[r2SCAN meta-GGA] Y3Pt4 in R-3: elastic stiffness C15 = -3.8 GPa
[r2SCAN+rVV10 shifted to the HSE06 gap] C8H2Ni2O6 in R-3: static refractive index n(0) = 1.48, ε_inf = 2.20, n(589 nm) = 1.54, birefringence in the long-wavelength limit = 0.098, birefringence at 589 nm = 0.138, V_d = 7.7